Compound, Symmetry, Theory, Remark, Energy of mixing from MgIrZn2 and MgIrLi2 in the I4/mmm structure [meV/atom]
ZnLi3Ir2Mg2, C222, RPA@r2SCAN, doubtful: the cell and its end members may not have kept one structure, -22.14